Calculated properties

Crystal, Space group, System, Functional, Remark, E_form [eV]
Au₄In₇Sb, Amm2, "neutral missing indium atom (V_{In}) (site 2 of 5), 24-atom cell, chemical potentials of the pure elements", GGA-PBEsol, -, 0.95
W₂MoS₆, -, "neutral missing sulfur atom (V_{S}) (next to 2 Mo and 1 W) in a sheet, 27-atom cell, chemical potentials of the pure elements", GGA-PBE, doubtful: it includes the strain energy of another functional's geometry, 2.60